Zn4SSe3 (Pmn21)
functional: r2SCAN
formation energy: -0.9 eV/atom